Crystal & Space group & Case & Method & Calculated smallest direct gap [eV] \\
\hline
Pb$_{5}$STe$_{4}$ & I4/mmm & at 1 GPa & DFT-PBE & 0.442 \\
ZrSiO$_{4}$ & Cmmm & - & HSE06@PBE & 3.427 \\
rhombohedral perovskite KNbO$_{3}$ & - & -2.4% uniaxial strain along [11-20] & HSE06@PBE & 4.620 \\
MgZn4S4Se & R3m & -0.75% uniaxial strain along [1-100] & DFT (LDA) & 1.601 \\